We ran PBEsol on HSE06 geometries on a pair made of a Ge atom occupying an Al lattice site and a Ca atom occupying an Al lattice site in sapphire (Al2O3) (charge +1, spin 1/2, about C1 symmetry, nucleus: O with 4 Al at 1.84 to 1.98 Å, 2.8 Å from the atom with the most spin) and found that its Fermi contact hyperfine coupling a_iso of ¹⁷O is -2.09 MHz, its anisotropic part b of the ¹⁷O hyperfine interaction (A∥ = a_iso + 2b) is -5.67 MHz, its oxygen-17 quadrupole coupling constant (QCC) is 1.87 MHz and its atomic spin population (Voronoi partitioning) is 0.034 electrons.
We ran DFT-HSE06 on an Os atom occupying a Zr lattice site in monoclinic ZrO2 (space group P21/c) (charge +2, spin 1, about C1 symmetry, nucleus: O with 1 Os at 2.01 Å and 3 Zr at 2.21 to 2.35 Å, 2.01 Å from the atom with the most spin) and found that its Fermi contact hyperfine coupling a_iso of ¹⁷O is -3.47 MHz, its anisotropic part b of the ¹⁷O hyperfine interaction (A∥ = a_iso + 2b) is -4.37 MHz, its oxygen-17 quadrupole coupling constant (QCC) is -5.90 MHz, its nuclear quadrupole coupling asymmetry η is 0.20, its atomic spin population (Voronoi partitioning) is 0.068 electrons and its PAW-sphere s spin population of the atom is 0.001 electrons.
We ran DFT-HSE06 on a pair made of a Zn atom occupying a Ga lattice site and a Fe atom occupying a Ga lattice site in monoclinic Ga2O3 (charge +1, spin 3/2, on the Ga site with 4 O at a mean 1.84 Å and the Ga site with 6 O at a mean 2.00 Å, about C1 symmetry, nucleus: O with 1 Fe at 1.81 Å and 2 Ga at 1.93 to 2.07 Å, 1.81 Å from the atom with the most spin) (remark: the ground state is unsure) and found that its Fermi contact hyperfine coupling a_iso of ¹⁷O is -7.30 MHz, its anisotropic part b of the ¹⁷O hyperfine interaction (A∥ = a_iso + 2b) is 7.78 MHz, its oxygen-17 quadrupole coupling constant (QCC) is -6.79 MHz, its nuclear quadrupole coupling asymmetry η is 0.74, its atomic spin population (Voronoi partitioning) is 0.050 electrons and its PAW-sphere s spin population of the atom is 0.002 electrons.
When a pair made of a Cu interstitial defect and an Y atom occupying a Hf lattice site in m-HfO2 (charge +1, spin 1/2, about C1 symmetry, nucleus: O with 1 Cu at 1.90 Å, 2 Hf at 2.13 to 2.14 Å and 1 Y at 2.30 Å, 1.9 Å from the atom with the most spin) is calculated with r2SCAN on HSE06 geometries (remark: in a test radical the isotropic part was over 25% off the all-electron value), the Fermi contact hyperfine coupling a_iso of ¹⁷O is -34.5 MHz and the anisotropic part b of the ¹⁷O hyperfine interaction (A∥ = a_iso + 2b) is -18.4 MHz.
We ran DFT-HSE06 on Os on Zn's site in wurtzite ZnO (space group P63mc) (charge +1, spin 3/2, about Cs symmetry, nucleus: O with 3 Zn at 1.95 to 1.97 Å and 1 Os at 2.25 Å, 2.25 Å from the atom with the most spin) (remark: the ground state is unsure) and found that its Fermi contact hyperfine coupling a_iso of ¹⁷O is -41.6 MHz, its anisotropic part b of the ¹⁷O hyperfine interaction (A∥ = a_iso + 2b) is -5.17 MHz, its oxygen-17 quadrupole coupling constant (QCC) is 1.37 MHz, its nuclear quadrupole coupling asymmetry η is 0.14, its atomic spin population (Voronoi partitioning) is 0.166 electrons and its PAW-sphere s spin population of the atom is 0.015 electrons.
When an oxygen divacancy in InGaZnO4 (space group P2/m) (Ga and Zn ordered in rows, charge +1, spin 1/2, on the O site with 3 In and 1 Zn at a mean 2.12 Å and the O site with 3 In and 1 Zn at a mean 2.12 Å, about C2h symmetry, nucleus: O with 1 Zn at 1.98 Å and 3 In at 2.15 to 2.17 Å, 3.91 Å from the atom with the most spin, mean of 4 alike) is calculated with r2SCAN on HSE06 geometries (remark: this charge is never the stable one; in a test radical the isotropic part was over 25% off the all-electron value), the Fermi contact hyperfine coupling a_iso of ¹⁷O is -9.73 MHz and the anisotropic part b of the ¹⁷O hyperfine interaction (A∥ = a_iso + 2b) is -1.76 MHz.
When an Al atom occupying a Ge lattice site in alpha-quartz GeO2 (charge +1, spin 1, about C2 symmetry, nucleus: O with 1 Al at 1.68 Å and 1 Ge at 1.72 Å, 2.72 Å from the atom with the most spin, mean of 2 alike) is calculated with r2SCAN on HSE06 geometries (remark: in a test radical the isotropic part was over 25% off the all-electron value), the Fermi contact hyperfine coupling a_iso of ¹⁷O is -8.53 MHz and the anisotropic part b of the ¹⁷O hyperfine interaction (A∥ = a_iso + 2b) is -6.51 MHz.
When an Os atom occupying an In lattice site in cubic In2O3 (charge +2, spin 3/2, on the In site with 6 O at a mean 2.18 Å, about S6 symmetry, nucleus: O with 4 In at 2.10 to 2.26 Å, 4.05 Å from the atom with the most spin, mean of 6 alike) is calculated with r2SCAN on HSE06 geometries (remark: in a test radical the isotropic part was over 25% off the all-electron value), the Fermi contact hyperfine coupling a_iso of ¹⁷O is -3.28 MHz and the anisotropic part b of the ¹⁷O hyperfine interaction (A∥ = a_iso + 2b) is -0.64 MHz.
When a pair made of a Na interstitial defect and a Zr atom occupying a Si lattice site in alpha-quartz SiO2 (charge 0, spin 1/2, about C1 symmetry, nucleus: O with 1 Si at 1.58 Å, 1 Zr at 2.06 Å and 1 Na at 2.14 Å, 2.06 Å from the atom with the most spin) is calculated with DFT-HSE06 (remark: this charge is never the stable one), the Fermi contact hyperfine coupling a_iso of ¹⁷O is -9.11 MHz, the anisotropic part b of the ¹⁷O hyperfine interaction (A∥ = a_iso + 2b) is -3.11 MHz, the oxygen-17 quadrupole coupling constant (QCC) is -3.52 MHz, the nuclear quadrupole coupling asymmetry η is 0.20, the atomic spin population (Voronoi partitioning) is 0.048 electrons and the PAW-sphere s spin population of the atom is 0.001 electrons.
We ran PBEsol on HSE06 geometries on a pair made of an O vacancy defect and a Na atom occupying a Mg lattice site in periclase (MgO) (charge 0, spin 1/2, about C4v symmetry, nucleus: O with 6 Mg at 2.09 to 2.11 Å, 4.66 Å from the atom with the most spin, mean of 4 alike) and found that its Fermi contact hyperfine coupling a_iso of ¹⁷O is -2.05 MHz, its anisotropic part b of the ¹⁷O hyperfine interaction (A∥ = a_iso + 2b) is -0.16 MHz, its oxygen-17 quadrupole coupling constant (QCC) is -0.05 MHz and its atomic spin population (Voronoi partitioning) is 0.001 electrons.
We ran DD-PBE0 on HSE06 geometries on a pair made of a H interstitial defect and an Y atom occupying a Zr lattice site in ordered Hf0.5Zr0.5O2 (space group Pc) (polar orthorhombic phase, Hf and Zr in alternate (001) planes, charge +1, spin 1/2, about C1 symmetry, nucleus: O with 2 Hf at 2.08 to 2.13 Å, 1 Zr at 2.21 Å and 1 Y at 3.02 Å, 2.72 Å from the atom with the most spin) (remark: a lower, rearranged state exists) and found that its Fermi contact hyperfine coupling a_iso of ¹⁷O is -7.21 MHz, its anisotropic part b of the ¹⁷O hyperfine interaction (A∥ = a_iso + 2b) is -8.38 MHz, its oxygen-17 quadrupole coupling constant (QCC) is 0.77 MHz and its atomic spin population (Voronoi partitioning) is 0.048 electrons.
When a pair made of a Zr atom occupying an Y lattice site and an Al atom occupying an Y lattice site in cubic Y2O3 (space group Ia-3) (charge 0, spin 1/2, on the Y site with 6 O at a mean 2.28 Å and the Y site with 6 O at a mean 2.28 Å, about C1 symmetry, nucleus: O with 1 Al at 1.83 Å and 3 Y at 2.40 to 2.46 Å, 2.42 Å from the atom with the most spin) is calculated with DD-PBE0 on HSE06 geometries, the Fermi contact hyperfine coupling a_iso of ¹⁷O is -21.4 MHz, the anisotropic part b of the ¹⁷O hyperfine interaction (A∥ = a_iso + 2b) is -1.97 MHz, the oxygen-17 quadrupole coupling constant (QCC) is -2.31 MHz and the atomic spin population (Voronoi partitioning) is 0.047 electrons.
When a pair made of a Zr vacancy defect and a P atom occupying a Si lattice site in zircon (ZrSiO4) (charge 0, spin 1/2, about C1 symmetry, nucleus: O with 1 Si at 1.63 Å and 2 Zr at 2.13 to 2.33 Å, 2.76 Å from the atom with the most spin) is calculated with r2SCAN on HSE06 geometries (remark: this charge is never the stable one; in a test radical the isotropic part was over 25% off the all-electron value), the Fermi contact hyperfine coupling a_iso of ¹⁷O is -8.09 MHz and the anisotropic part b of the ¹⁷O hyperfine interaction (A∥ = a_iso + 2b) is -7.33 MHz.
When a pair made of an Y atom occupying a Hf lattice site and an Y atom occupying a Hf lattice site in zircon-type HfSiO4 (charge 0, spin 1, about C2h symmetry, nucleus: O with 1 Si at 1.68 Å and 2 Y at 2.35 to 2.45 Å, with the most spin, mean of 2 alike) is calculated with r2SCAN on HSE06 geometries (remark: in a test radical the isotropic part was over 25% off the all-electron value), the Fermi contact hyperfine coupling a_iso of ¹⁷O is -34.1 MHz and the anisotropic part b of the ¹⁷O hyperfine interaction (A∥ = a_iso + 2b) is -45.2 MHz.
We ran DFT-HSE06 on a Sc atom occupying a Sn lattice site in cassiterite (SnO2) (charge +1, spin 1, about C2v symmetry, nucleus: O with 2 Sn at 2.18 Å and 1 Sc at 2.27 Å, with the most spin, mean of 2 alike) and found that its Fermi contact hyperfine coupling a_iso of ¹⁷O is -25.6 MHz, its anisotropic part b of the ¹⁷O hyperfine interaction (A∥ = a_iso + 2b) is -65.4 MHz, its oxygen-17 quadrupole coupling constant (QCC) is -13.8 MHz, its nuclear quadrupole coupling asymmetry η is 0.32, its atomic spin population (Voronoi partitioning) is 0.896 electrons and its PAW-sphere s spin population of the atom is 0.013 electrons.
We ran r2SCAN on HSE06 geometries on a Cr atom occupying a Ti lattice site in anatase TiO2 (space group I41/amd) (charge +1, spin 1/2, about Cs symmetry, nucleus: O with 1 Cr at 1.63 Å and 2 Ti at 2.24 to 2.35 Å, 1.63 Å from the atom with the most spin) (remark: in a test radical the isotropic part was over 25% off the all-electron value) and found that its Fermi contact hyperfine coupling a_iso of ¹⁷O is 15.7 MHz and its anisotropic part b of the ¹⁷O hyperfine interaction (A∥ = a_iso + 2b) is 8.28 MHz.
We ran DFT-HSE06 on a Cu atom occupying a La lattice site in hexagonal La2O3 (charge +1, spin 1/2, about C1 symmetry, nucleus: O with 5 La at 2.68 to 2.81 Å and 2 O at 2.92 to 2.98 Å, with the most spin) (remark: a lower, rearranged state exists) and found that its Fermi contact hyperfine coupling a_iso of ¹⁷O is -39.9 MHz, its anisotropic part b of the ¹⁷O hyperfine interaction (A∥ = a_iso + 2b) is -127 MHz, its oxygen-17 quadrupole coupling constant (QCC) is -16.0 MHz, its nuclear quadrupole coupling asymmetry η is 0.02, its atomic spin population (Voronoi partitioning) is 0.897 electrons and its PAW-sphere s spin population of the atom is 0.012 electrons.